DFT results

BiNi2Sb in P-6m2; r2SCAN+rVV10 (remark: doubtful: it includes the strain energy of another functional's geometry); enthalpy of mixing ΔH_mix from the P63/mmc end members BiNi and SbNi: 9.609 meV/atom